Simulation summary

compound; case; functional; remark; result
amorphous indium gallium zinc oxide with an atomic ratio of In:Ga:Zn = 2:3:1; "Ga atom (bonded to 4 O; 3.11 Å from the defect) at interstitial H (charge -1; as H on metal; nearest metals Ga at 1.5 Å, Ga at 2.4 Å, Ga at 2.8 Å, Ga at 3.1 Å and Ga at 3.3 Å)"; LAK on r2SCAN geometries; "such values missed their lab check; a learned potential made the glass; usually not the lowest form at this charge; includes a lasting rearrangement of the glass"; quadrupole interaction constant C_Q of the ⁷¹Ga nucleus -19.4 MHz
amorphous In-Ga mixed oxide with a molar In-to-Ga ratio of 1:5; "Ga atom (bonded to 5 O; 2.72 Å from the defect) at interstitial H (charge -1; as H on metal; nearest metals Ga at 1.5 Å, In at 2.2 Å, Ga at 2.7 Å, Ga at 3.1 Å and Ga at 3.2 Å)"; HSE06 on r2SCAN geometries; "such values missed their lab check; a learned potential made the glass; usually not the lowest form at this charge"; quadrupole interaction constant C_Q of the ⁷¹Ga nucleus 28.9 MHz
amorphous Ga-Zn mixed oxide with a molar Ga-to-Zn ratio of 1:1; "Ga atom (bonded to 4 O; 2.81 Å from the defect) at interstitial H (charge -1; as H on metal; nearest metals Zn at 1.6 Å, Zn at 1.7 Å, Ga at 2.8 Å, Ga at 3.3 Å and Zn at 3.4 Å)"; HSE06 on r2SCAN geometries; "such values missed their lab check; a learned potential made the glass; usually not the lowest form at this charge; includes a lasting rearrangement of the glass"; quadrupole interaction constant C_Q of the ⁷¹Ga nucleus -11.6 MHz
amorphous Ga-Zn mixed oxide with a molar Ga-to-Zn ratio of 2:1; "Ga atom (bonded to 5 O; 2.37 Å from the defect) at interstitial H (charge -1; as a hydroxyl; nearest metals Ga at 2.4 Å, Zn at 2.5 Å, Zn at 2.7 Å, Ga at 3.2 Å and Ga at 3.2 Å)"; LAK on r2SCAN geometries; "such values missed their lab check; a learned potential made the glass; metals trap two of the electrons"; quadrupole interaction constant C_Q of the ⁷¹Ga nucleus 9.5 MHz
amorphous indium gallium zinc oxide with an atomic ratio of In:Ga:Zn = 1:1:2; "Ga atom (neighbours O at 1.82, 1.85 and 1.86 Å; H at 1.65 Å; nearest metal Ga at 3.01 Å; 1.65 Å from the defect) at an O vacancy holding one H (charge +1; as H on metal; the missing O was bonded to 1 Ga and 2 Zn; nearest metals Ga at 1.9 Å, Zn at 1.9 Å, Zn at 2.5 Å, Ga at 3.3 Å and Zn at 3.4 Å)"; r2SCAN; "such values missed their lab check; a learned potential made the glass"; "quadrupole interaction constant C_Q of the ⁷¹Ga nucleus -8.9 MHz; electric-field-gradient (EFG) asymmetry η 0.28"
amorphous In-Ga mixed oxide with a molar In-to-Ga ratio of 1:2; "Ga atom (bonded to 4 O; 3.42 Å from the defect) at interstitial H (charge -1; as H on metal; nearest metals In at 1.8 Å, In at 1.9 Å, Ga at 2.6 Å, Ga at 3.0 Å and Ga at 3.1 Å)"; r2SCAN; "such values missed their lab check; a learned potential made the glass; usually not the lowest form at this charge; includes a lasting rearrangement of the glass"; "quadrupole interaction constant C_Q of the ⁷¹Ga nucleus 19.7 MHz; electric-field-gradient (EFG) asymmetry η 0.26"
amorphous In-Ga-Zn oxide (In:Ga:Zn = 4:1:1); "Ga atom (neighbours O at 1.83, 1.84 and 1.91 Å; H at 1.57 Å; nearest metal Ga at 2.98 Å; 1.57 Å from the defect) at an O vacancy with one H 3.5 Å away (charge -1; as H on metal; the missing O was bonded to 2 In and 1 Ga; the metals nearest to the vacant site are In at 1.7 Å, In at 1.8 Å, In at 2.1 Å, In at 3.0 Å and In at 3.6 Å)"; LAK on r2SCAN geometries; "such values missed their lab check; a learned potential made the glass; it may ionize in a larger cell; metals trap two of the electrons, and in HSE06 such forms are almost never as stable as charge +1"; "quadrupole interaction constant C_Q of the ⁷¹Ga nucleus 18.9 MHz; electric-field-gradient (EFG) asymmetry η 0.78"
amorphous Ga-Zn mixed oxide with a molar Ga-to-Zn ratio of 5:1; "Ga atom (neighbours O at 1.88, 1.92, 1.93 and 1.98 Å; H at 1.66 Å; nearest metal Ga at 2.80 Å; 1.66 Å from the defect) at interstitial H (charge -1; as H on metal; nearest metals Ga at 1.7 Å, Ga at 1.9 Å, Ga at 2.7 Å, Ga at 3.3 Å and Ga at 3.4 Å)"; HSE06 on r2SCAN geometries; "such values missed their lab check; a learned potential made the glass; usually not the lowest form at this charge"; "quadrupole interaction constant C_Q of the ⁷¹Ga nucleus -17.0 MHz; electric-field-gradient (EFG) asymmetry η 0.29"
amorphous indium gallium zinc oxide with an atomic ratio of In:Ga:Zn = 1:3:2; "Ga atom (with a share of the trapped electrons; neighbours O at 1.84, 1.89 and 1.90 Å; nearest metal Ga at 2.50 Å; 1.58 Å from the defect) at an O vacancy with one H 2.2 Å away (charge -1; as H on metal; the missing O was bonded to 3 Ga; the metals nearest to the vacant site are Ga at 1.6 Å, Ga at 1.6 Å, Ga at 2.5 Å, Ga at 3.2 Å and Ga at 3.3 Å)"; r2SCAN; "such values missed their lab check; a learned potential made the glass; metals trap two of the electrons, and in HSE06 such forms are almost never as stable as charge +1; the sign means little, as η is near 1"; "quadrupole interaction constant C_Q of the ⁷¹Ga nucleus -17.6 MHz; electric-field-gradient (EFG) asymmetry η 0.98"
a-InGaZnO4 obtained at a quenching rate of 3 K ps⁻¹; "Ga atom (bonded to 4 O; 3.27 Å from the defect) at interstitial H (charge -1; as H on metal; nearest metals Zn at 1.6 Å, Ga at 1.7 Å, Zn at 3.0 Å, Ga at 3.2 Å and In at 3.3 Å)"; r2SCAN; "such values missed their lab check; a learned potential made the glass; usually not the lowest form at this charge"; "quadrupole interaction constant C_Q of the ⁷¹Ga nucleus 28.3 MHz; electric-field-gradient (EFG) asymmetry η 0.81"
amorphous Ga-Zn mixed oxide with a molar Ga-to-Zn ratio of 1:2; Ga atom (bonded to 4 O at 1.80 to 1.91 Å), defect-free, melt-quenched sample 6; r2SCAN; "such values missed their lab check; a learned potential made the glass; the sign means little, as η is near 1"; "quadrupole interaction constant C_Q of the ⁷¹Ga nucleus -16.0 MHz; electric-field-gradient (EFG) asymmetry η 0.92"
amorphous indium gallium zinc oxide with an atomic ratio of In:Ga:Zn = 1:4:1; Ga atom (bonded to 4 O at 1.82 to 1.88 Å) (the 2nd highest in coupling of 3 such), defect-free, melt-quenched sample 4; r2SCAN; "such values missed their lab check; a learned potential made the glass"; "quadrupole interaction constant C_Q of the ⁷¹Ga nucleus 16.3 MHz; electric-field-gradient (EFG) asymmetry η 0.16"
amorphous In-Ga-Zn oxide (In:Ga:Zn = 3:1:1); "Ga atom (bonded to 4 O; 3.60 Å from the defect) at an O vacancy holding one H (charge +1; as H on metal; the missing O was bonded to 2 In and 2 Zn; nearest metals Zn at 1.7 Å, Zn at 1.8 Å, In at 2.5 Å, In at 2.7 Å and Zn at 3.6 Å)"; LAK on r2SCAN geometries; "such values missed their lab check; a learned potential made the glass"; quadrupole interaction constant C_Q of the ⁷¹Ga nucleus 11.0 MHz
amorphous indium gallium zinc oxide with an atomic ratio of In:Ga:Zn = 1:2:1; "Ga atom (bonded to 4 O; to 5 O without the defect; 3.73 Å from the defect) at interstitial H (charge -1; as a hydroxyl; nearest metals Zn at 2.5 Å, Ga at 2.5 Å, Ga at 2.6 Å, Zn at 2.9 Å and Ga at 3.1 Å)"; HSE06 on r2SCAN geometries; "such values missed their lab check; a learned potential made the glass; it may ionize in a larger cell; metals trap two of the electrons, and in HSE06 such forms are almost never as stable as charge +1; includes a lasting rearrangement of the glass"; quadrupole interaction constant C_Q of the ⁷¹Ga nucleus -17.9 MHz
amorphous indium gallium zinc oxide with an atomic ratio of In:Ga:Zn = 1:3:6; "Ga atom (bonded to 4 O; 3.56 Å from the defect) at an O vacancy holding two H (charge 0; as two H on metals; the missing O was bonded to 1 Ga and 3 Zn; nearest metals Ga at 1.6 Å, Zn at 2.1 Å, Zn at 2.2 Å, Zn at 2.7 Å and Zn at 3.4 Å)"; HSE06 on r2SCAN geometries; "such values missed their lab check; a learned potential made the glass; the sign means little, as η is near 1"; quadrupole interaction constant C_Q of the ⁷¹Ga nucleus -15.4 MHz
amorphous Ga2O3; Ga atom (bonded to 4 O at 1.78 to 1.86 Å), defect-free, quenched sample 5; r2SCAN; "such values missed their lab check; a learned potential made the glass"; "quadrupole interaction constant C_Q of the ⁷¹Ga nucleus -13.8 MHz; electric-field-gradient (EFG) asymmetry η 0.47"
amorphous In-Ga mixed oxide with a molar In-to-Ga ratio of 2:1; "Ga atom (bonded to 5 O; 3.79 Å from the defect) at an O vacancy (charge 0; the missing O was bonded to 4 In; nearest metals In at 1.8 Å, In at 1.9 Å, In at 2.4 Å, In at 2.5 Å and Ga at 3.5 Å)"; LAK on r2SCAN geometries; "such values missed their lab check; a learned potential made the glass"; quadrupole interaction constant C_Q of the ⁷¹Ga nucleus 15.8 MHz
amorphous indium gallium zinc oxide with an atomic ratio of In:Ga:Zn = 3:2:1; "Ga atom (bonded to 4 O; 3.66 Å from the defect) at interstitial H (charge +1; as a hydroxyl; nearest metals Zn at 2.4 Å, Ga at 2.5 Å, Zn at 2.5 Å, In at 2.9 Å and In at 3.1 Å)"; r2SCAN; "such values missed their lab check; a learned potential made the glass; the sign means little, as η is near 1"; "quadrupole interaction constant C_Q of the ⁷¹Ga nucleus 10.5 MHz; electric-field-gradient (EFG) asymmetry η 0.99"
amorphous indium gallium zinc oxide with an atomic ratio of In:Ga:Zn = 10:1:1; "Ga atom (bonded to 4 O; 2.87 Å from the defect) at interstitial H (charge -1; as H on metal; nearest metals In at 1.9 Å, In at 2.2 Å, Ga at 2.9 Å, Zn at 2.9 Å and In at 3.1 Å)"; r2SCAN; "such values missed their lab check; a learned potential made the glass; usually not the lowest form at this charge"; "quadrupole interaction constant C_Q of the ⁷¹Ga nucleus -17.3 MHz; electric-field-gradient (EFG) asymmetry η 0.71"
amorphous Ga-Zn oxide (Ga:Zn = 1:5); "Ga atom (bonded to 4 O; 2.62 Å from the defect) at interstitial H (charge +1; as a hydroxyl; nearest metals Ga at 2.4 Å, Zn at 2.4 Å, Zn at 2.5 Å, Ga at 2.6 Å and Zn at 2.7 Å)"; LAK on r2SCAN geometries; "such values missed their lab check; a learned potential made the glass"; quadrupole interaction constant C_Q of the ⁷¹Ga nucleus 9.8 MHz